| Compound | Space group | Method | ΔE_f [eV atom⁻¹] |
|---|---|---|---|
| BiSrK | Pnma | DFT-r2SCAN | -0.89 |
| MoNb3N4 | P-6m2 | DFT-r2SCAN | -1.11 |